DFT results

formula  space group  method  volume [Å³/atom]
Sr2HfTiO6  P4mm, No. 99  DFT (PBEsol)  12.9